Computed values

Within r²SCAN, antifluorite lithium selenide (remark: without LO-TO splitting) is found to have a highest zone-center phonon frequency of 348 cm⁻¹.
Within Stillinger-Weber (force field), HgCdSTe (R3m) (remark: without LO-TO splitting) is found to have a highest zone-center phonon frequency of 347 cm⁻¹.
Al2S3 (aluminum sulfide) (R-3c) was studied in GGA-PBE (remark: without LO-TO splitting), where its highest zone-center phonon frequency equals 395 cm⁻¹.
Within GGA-PBE, LuYO3 (P3m1) (remark: without LO-TO splitting) is found to have a highest zone-center phonon frequency of 503 cm⁻¹.
Within PET-MAD-S 1.6 (machine-learned potential), MgCdSe2 (R3m) (remark: without LO-TO splitting) is found to have a highest zone-center phonon frequency of 289 cm⁻¹.
Within GFN1-xTB (tight binding), W3NbS8 (P-6m2) (remark: without LO-TO splitting) is found to have a highest zone-center phonon frequency of 446 cm⁻¹.
MgLi2 (Fd-3m) (+1% biaxial strain in the (001) plane) was studied in r²SCAN (remark: without LO-TO splitting), where its highest zone-center phonon frequency equals 495 cm⁻¹.
ZrTi2W3N6 (P3m1) was studied in PET-OMAD-S (machine-learned potential) (remark: without LO-TO splitting), where its highest zone-center phonon frequency equals 914 cm⁻¹.
AuCu3O2 (R-3m) was studied in GGA-PBE (remark: without LO-TO splitting), where its highest zone-center phonon frequency equals 610 cm⁻¹.
Within GGA-PBEsol, InBAsP (Pmn21) (remark: without LO-TO splitting) is found to have a highest zone-center phonon frequency of 683 cm⁻¹.
Within GGA-PBE, AgCuO (Cmme) (uniaxially strained by +1.2% along [001]) (remark: without LO-TO splitting) is found to have a highest zone-center phonon frequency of 652 cm⁻¹.
L21 ScAg2In was studied in GGA-PBE (remark: without LO-TO splitting), where its highest zone-center phonon frequency equals 192 cm⁻¹.